Calculated properties

- In28Ga3AsO48 [P-1, no. 2]: HSEsol net magnetic moment 0.0 μB/atom
- Sc2TaC2 [C2/c, no. 15]: r2SCAN meta-GGA net magnetic moment 0.0 μB/atom
- La2Pt6Si [P-3m1]: r2SCAN meta-GGA net magnetic moment 0.0 μB/atom
- AlPO4 (aluminum phosphate) [P2_1, no. 4]: HSE06 hybrid DFT net magnetic moment 0.0 μB/atom
- NbIn31Sn16S16 [P2]: r²SCAN+rVV10 (remark: the magnetic order is undecided) net magnetic moment 0.0 μB/atom
- Li2TiF6 (lithium hexafluorotitanate) [P4_2/mnm, no. 136]: r²SCAN+rVV10 net magnetic moment 0.0 μB/atom
- Au32TeS15 [P-43m, no. 215]: B3LYP net magnetic moment 0.0 μB/atom
- Ga2AlN3 [Cmc2_1, no. 36]: HSE06 hybrid DFT net magnetic moment 0.0 μB/atom
- InSn2Sb [I-42d, no. 122]: r²SCAN+rVV10 net magnetic moment 0.0 μB/atom
- Pd4Cu3 [C2/m]: r2SCAN meta-GGA net magnetic moment 0.0 μB/atom
- B2 CuBe: r2SCAN meta-GGA net magnetic moment 0.0 μB/atom
- Ba8Ta7O24 [P3m1, no. 156]: r2SCAN meta-GGA net magnetic moment 0.0 μB/atom
- K2MgSnTe4 [I-42m, no. 121]: HSE06 hybrid DFT net magnetic moment 0.0 μB/atom
- Ba4LaAu7F32 [P1, no. 1]: r2SCAN meta-GGA net magnetic moment 0.0 μB/atom
- Cu2Cd2In [P-3m1]: r2SCAN meta-GGA net magnetic moment 0.0 μB/atom
- BaGaAlS4 [Fddd, no. 70]: r²SCAN+rVV10 net magnetic moment 0.0 μB/atom
- Cu2ZnSnTe2Se2 [C2, no. 5]: HSE06 hybrid DFT net magnetic moment 0.0 μB/atom
- TbPd2Sn [Fm-3m, no. 225]: r2SCAN meta-GGA (remark: 4f moments left out) net magnetic moment 0.0 μB/atom
- Li2CuAl [F-43m, no. 216]: r2SCAN meta-GGA net magnetic moment 0.0 μB/atom
- La5TcSn2 [Pnma, no. 62]: r²SCAN+rVV10 net magnetic moment 0.0 μB/atom
- Na3AuSe2 [R-3c, no. 167]: r²SCAN+rVV10 net magnetic moment 0.0 μB/atom
- La4Sn2O [I4/mmm]: r2SCAN meta-GGA net magnetic moment 0.2 μB/atom
- Cu2BeGeSe4 [I-4, no. 82]: r²SCAN+rVV10 net magnetic moment 0.0 μB/atom
- Zr3O3N2 [Cmcm, no. 63]: r²SCAN+rVV10 net magnetic moment 0.0 μB/atom